Simulation summary

Ni4 O9 Ta2 in P-3c1 was studied in r²SCAN+U, where its density equals 7.73 g/cc and its energy above the convex hull of competing phases equals 17 meV per atom. Ag1 Cl4 Nd1 in P-1 was studied in r²SCAN+rVV10, where its density equals 4.27 g/cc and its energy above the convex hull of competing phases equals 57 meV per atom.